First-principles data

- amorphous In-Zn-O with In:Zn = 1:2, O atom (neighbours Zn at 1.99 Å (which has 4 O), Zn at 2.09 Å (4 O), In at 2.10 Å (5 O), In at 2.25 Å (6 O); 1.68 Å from the defect) at an O vacancy (charge +2; the missing O was bonded to 2 In and 2 Zn; nearest metals Zn at 1.9 Å, In at 1.9 Å, Zn at 2.0 Å, In at 2.5 Å and Zn at 3.0 Å), broadening of 1 eV, energy axis shifted so the ZnO peak matches experiment: r²SCAN with half a core hole (remark: not checked against measurements; a learned potential made the glass) absolute height of the 1st of 4 peaks in the oxygen K-edge absorption spectrum 1.01 Mb, oxygen K-edge photoabsorption cross section at peak 2 of 4 0.83 Mb, σ_abs at the 3rd of 4 O K-edge peaks 0.61 Mb, O K-edge XAS intensity at the top of peak 4 of 4 (as a cross section) 0.51 Mb
- amorphous InGaZnO₄ quenched at 3 K/ps, O atom (neighbours Ga at 1.86 Å (which has 4 O), In at 2.08 Å (5 O), In at 2.17 Å (6 O)), quenched sample no. 8, free of defects, convolved with a 1 eV broadening function, energies calibrated on the observed peak of ZnO: r²SCAN with half a core hole (remark: not checked against measurements; a learned potential made the glass) absolute height of the 1st of 2 peaks in the oxygen K-edge absorption spectrum 0.96 Mb, oxygen K-edge photoabsorption cross section at peak 2 of 2 1.32 Mb
- In-Ga-Zn oxide (amorphous, 1:4:1 metal atomic ratio), O atom (neighbours Ga at 1.84 Å (which has 4 O), Ga at 1.96 Å (5 O), In at 2.11 Å (5 O)), quenched sample no. 3, free of defects, convolved with a 1 eV broadening function, energies calibrated on the observed peak of ZnO: r²SCAN with a full core hole (remark: not checked against measurements; a learned potential made the glass) absolute height of the 1st of 3 peaks in the oxygen K-edge absorption spectrum 0.98 Mb, oxygen K-edge photoabsorption cross section at peak 2 of 3 0.72 Mb, σ_abs at the 3rd of 3 O K-edge peaks 1.06 Mb